Calculations on nitrogen substituting for oxygen in amorphous indium gallium zinc oxide (In:Ga:Zn = 2:1:1) (at an O site originally bonded to Zn at 1.94 Å, In at 2.12 Å, In at 2.14 Å, In at 2.19 Å) with HISS (remark: a learned potential made the glass; not checked against measurements, and a related check on crystals missed; a single hole may be bound too weakly; one site in one model) yield an effective correlation energy U of -0.65 eV.
Calculations on interstitial hydrogen near the interface of SiO2 with Si0.75Ge0.25(110) pseudomorphically strained to Si (8.5 Å into the Si0.75Ge0.25 from interface 2, bonded to 2 Si at charge +1, bonded to 1 Si at charge -1) with TASK (remark: one site in one model; the same calculation in HSE06 missed its lab check) yield an effective correlation energy U (charge 0) of -0.50 eV.
With HISS, we obtain for interstitial O2 in an amorphous In–Ga–Zn oxide with atomic ratio In:Ga:Zn = 1:3:6 (at a site beside a void where it rests at charge 0 as a triplet O2 molecule, with O bonded to Zn at 2.43 Å, and O bonded to no metal) (remark: a learned potential made the glass; not checked against measurements, and a related check on crystals missed; one site in one model) an effective correlation energy U of 0.48 eV.
Calculations on interstitial H near the interface of Al2O3 on As-terminated In0.5Ga0.5As(001) (1.6 Å into the In0.5Ga0.5As from interface 2, the lower As-terminated (001) face of In0.5Ga0.5As against Al2O3, bonded to 1 As at charge +1, bonded to 1 As at charge -1) with TASK (remark: one site in one model; its depth differs with its charge; the same calculation in HSE06 missed its lab check) yield an effective correlation energy U (charge 0) of -0.37 eV.
With r2SCAN meta-GGA, we obtain for interstitial H near the interface of Si3N4 on the polar faces of GaN (0.9 Å into the amorphous Si3N4 from interface 2, the N face, (000-1), of GaN against Si3N4, bonded to 1 N at charge +1, bonded to 1 Si at charge -1) (remark: one site in one model; the same calculation in HSE06 missed its lab check) an effective correlation energy U (charge 0) of -3.42 eV.
Calculations on interstitial O in amorphous In-Ga oxide (In:Ga = 1:5) (at a site where it rests at charge 0 as a peroxide ion, with O bonded to Ga at 2.00 Å, Ga at 2.02 Å, and O bonded to Ga at 1.86 Å, In at 2.52 Å) with r2SCAN meta-GGA (remark: a learned potential made the glass; not checked against measurements, and a related check on crystals missed; a single hole may be bound too weakly; one site in one model) yield an effective correlation energy U of -0.50 eV.
With TASK, we obtain for an O dangling bond with a single Si back neighbor near the interface of an amorphous SiO2 film on monolayer MoS2 (0.5 Å into the amorphous SiO2 from interface 1) (remark: one site in one model; includes a wider rearrangement of the stack; not converged with the cell's size; the same calculation in HSE06 missed its lab check) an effective correlation energy U (charge 0) of -0.26 eV.
With HISS, we obtain for interstitial H near the interface of amorphous HfO2 on amorphous SiO2 (0.8 Å into the amorphous SiO2 from interface 1, bonded to 1 O at charge +1, bonded to 1 Hf at charge -1) (remark: one site in one model; includes a wider rearrangement of the stack; the H stays a proton, with its electrons on the stack's own atoms; not converged with the cell's size; the same calculation in HSE06 missed its lab check) an effective correlation energy U (charge 0) of -2.73 eV.